First-principles data

Q: What does r2SCAN on HSE06 geometries give for a complex of a Zn-on-Ga substitution and a Sn-on-Ga substitution in beta-gallium sesquioxide [C2/m] (charge +1, spin 1/2, on the Ga site with 4 O at a mean 1.84 Å and the Ga site with 6 O at a mean 2.00 Å, about Cs symmetry, nucleus: Zn with 4 O at 1.87 to 2.02 Å, part of the defect, 2.02 Å from the atom with the most spin)?
A: The CQ(⁶⁷Zn) is 28.3 MHz and the Voronoi atomic spin population ρ is 0.037 electrons.

Task: estimate the DD-PBE0 on HSE06 geometries result for Ga on Al's site next to Zn on Al's site in alpha-Al2O3 [R-3c] (charge +1, spin 1, about C1 symmetry, nucleus: Zn with 6 O at 1.92 to 2.23 Å, part of the defect, 2.23 Å from the atom with the most spin) (remark: HSE06, which gave the structure, may spread the hole too far).
Answer: CQ(⁶⁷Zn) -17.7 MHz and Voronoi atomic spin population ρ 0.139 electrons

Q: What does PBEsol on HSE06 geometries give for a complex of a Si-on-Zn substitution and an Ag-on-Zn substitution in B4 zinc monoxide (charge +2, spin 1/2, about C1 symmetry, nucleus: Zn with 4 O at 1.96 to 2.02 Å, 2.95 Å from the atom with the most spin)?
A: The CQ(⁶⁷Zn) is 9.30 MHz and the Voronoi atomic spin population ρ is 0.011 electrons.

Q: What does PBEsol on HSE06 geometries give for a Zn-on-Mg substitution in cubic MgO (magnesium monoxide) [Fm-3m] (charge +1, spin 1/2, about D2h symmetry, nucleus: Zn with 6 O at 2.02 to 2.13 Å, part of the defect, 2.02 Å from the atom with the most spin) (remark: not a gapped ground state in this method; the sign means little, as η is near 1)?
A: The CQ(⁶⁷Zn) is -13.7 MHz.